At the PBE0@PBE level, CsPbI3 (Amm2, No. 38) shows a computed smallest direct gap of 2.589 eV. At the PBE level, Fe6CoPt (P4/mmm, No. 123) (-1.2% [110] uniaxial strain) shows a volume of 12.3 Å³/atom.